DFT results

AlIn3N8Sc4 (Pm), Al_In⁰ (site 1 of 3), 32-atom simulation cell, with respect to the elemental phases by optPBE-vdW (remark: doubtful: it includes the strain energy of another functional's geometry) -> formation energy -2.87 eV
Au3In2Sn, thin film exposing the (010) face, thickness t ≈ 8 Å (ordered-cell indices) by DFT (PBEsol) -> calculated VBM–CBM gap 0.00 eV
Ni5V3 (Pbam), neutral vanadium antisite on the Ni site (site 3 of 3), cell size N_atoms = 32 by DFT (PBEsol) -> average DOS within approximately ±0.4 eV of the Fermi level 1.093 states/eV per atom
Na2LaYTe4 (P2/m) by PET-OMat-S (machine-learned potential) -> shear modulus (VRH average) 15.73 GPa, E_VRH 39.65 GPa, Poisson's ratio νH in the Hill approximation 0.261, longitudinal sound velocity vl (polycrystalline) 3.172 km/s, speed of sound (shear waves, polycrystal) 1.804 km/s, Debye temperature from elastic constants 184.9 K
TiPt5P (P4/mmm), Cl substituting for P, 1 in 4 by r2SCAN meta-GGA -> length of lattice vector a 3.940 Å, lattice parameter c 7.022 Å, average distance from the impurity site to the 8 nearest atoms 2.611 Å, relative change in mean atomic volume 2.464 %
Rh2SnTi (Immm) by r2SCAN+SOC -> average DOS within approximately ±0.4 eV of the Fermi level 0.544 states/eV per atom
N3PSi4 (C2/m) by r2SCAN meta-GGA (remark: doubtful: the gap is so narrow that the bands may be inverted) -> effective mass of electrons 0.40 m₀
CdHg5Se2Te4 (Cm), V_Te⁰ (site 1 of 4), 36-atom simulation cell, with respect to the elemental phases by SevenNet-0 (machine-learned potential) -> formation energy 1.02 eV
EuSn2Zn2 (P4/nmm) by HISS -> magnetization M 1.40 Bohr magnetons per atom
Ti2SbTe2 (R-3m) by vdW-DF-C09 -> average DOS within approximately ±0.4 eV of the Fermi level 0.788 states/eV per atom
Al2Cu3Y2 (C2/m) by r2SCAN+SOC -> ΔHf -0.37 eV per atom
CoGeMn (P63/mmc), (10-10) slab, film 13.9 angstroms in thickness by HISS -> magnetization M 1.61 Bohr magnetons per atom
Co3Fe2Ga (P-3m1), (10-10) slab, film 10.3 angstroms in thickness by DFT (PBEsol) -> electron work function 4.49 eV
Sn2Se3 (R-3c), (0001) surface, 13.0 Å film by HSEsol (remark: doubtful: this k-mesh is coarse for a metal) -> ionization potential (IP) 5.23 eV
germylpotassium (P21/m) by LAK -> ΔHf -0.21 eV per atom
columbium carbide (P-6m2) by r2SCAN meta-GGA -> average DOS within approximately ±0.4 eV of the Fermi level 0.720 states/eV per atom